DFT results

Calculations on AlBiF₆ (space group R3̄) with DFT-r2SCAN yield a median optical transition energy E_med of 9.871 eV. With HSE12s, we obtain for FeMn (space group Cmmm) (ε_biax = -2.4% in the (010) plane) (remark: doubtful: the run may have ended in a false, metastable or unconverged electronic or spin state) a N(E) within ~0.2 eV of EF of 0.336 states/eV per atom, a degree of spin polarisation around EF of -43.60 % and a largest atomic spin magnetic moment of 3.619 μ_B. Calculations on Ru3PtNi2 (space group P3m1) with MS-PBEl yield a N(E) within ~0.2 eV of EF of 0.906 states/eV per atom, a degree of spin polarisation around EF of -34.22 % and a largest atomic spin magnetic moment of 1.009 μ_B. With DSH, we obtain for C₆H₈N₂ (space group P2₁/c) (under 6 GPa pressure) a computed lowest direct bandgap of 5.497 eV. With rVV10, we obtain for Ge2Sn3ZnO6 (space group P4mm) a volume of 16.9 A^3/atom. Calculations on BiSF (space group Pnma) with PET-MAD-S 1.6+D3(BJ) (machine-learned potential) yield a G_VRH of 33.20 GPa, a Hill Young's modulus EH of 79.22 GPa, a Poisson's ratio (Hill) of 0.193, a polycrystalline longitudinal elastic wave velocity vl of 3.370 km/s, a vt (polycrystal) of 2.078 km/s and a Debye temperature (elastic) of 257.0 K. With DD-RSH-CAM, we obtain for ClF₆Na (space group R3̄m) a computed lowest direct bandgap of 7.186 eV. With PBEsol+DMFT, we obtain for Ag2Cr2SnS6 (space group C2/c) a maximum long-time d-shell magnetic moment in the paramagnetic phase of 3.111 μ_B and a maximum instantaneous local moment of a d shell of 3.322 μ_B. Calculations on ZrGeO₄ (zirconium germanate) (space group P4/nbm) (ε_biax = +1% in the (001) plane) with DSH yield a computed bandgap energy of 6.46 eV. With DFT-HSE06, we obtain for FeMn₂Pd₉ (space group P3̄m1) (lattice fixed to that of Mn₂FeNi₉) a computed bandgap energy of 0.00 eV. Calculations on BrClO₆Tl₂ (space group R3m) with DFT-r2SCAN yield a volume of 17.5 A^3/atom. Calculations on MgBeSnPbP4 (space group Aem2) with r2SCANh yield a computed bandgap energy of 0.98 eV.